DFT results

Task: estimate the r2SCAN meta-GGA result for the bcc Nb(110) / fcc Rh(111) junction (listed from the bottom up, matched at 9:11 surface cells, strained by up to 0.3%, each crystal's close-packed rows turned from the last one's by 5°) (remark: an idealized interface).
Answer: Bader charge per area on the lower Nb (positive = electron loss) 5.9 e/nm² and σ_Bader(Rh, top) -5.9 e/nm²